{"formula": "cubic NaBaTiTaO6", "sg": "#216", "case": "(211) surface", "xc": "DFT-r2SCAN", "γ_surf [J/m^2]": 1.08}
{"formula": "rhombohedral sodium silver scandium selenide NaAgSc2Se4", "sg": "#166", "case": "(01-18) surface", "xc": "DFT-r2SCAN", "ionization potential (IP) [eV]": 5.57}